Formula; Case; Theory; Remark; Transition level above valence band of amorphous In2O3 (+5/0) [eV]
O vacancy with added NH near the interface of amorphous HfO2 on amorphous In2O3; z = 1.3 Å into amorphous In2O3, with z = 0 at interface 1; HISS; "one site in one model; the glass itself may hold the carrier; the passivant doesn't stay bonded at the defect; the defect moves or rebonds away from this site; an unsure charge correction; its depth differs with its charge; the same calculation in HSE06 missed its lab check"; 2.57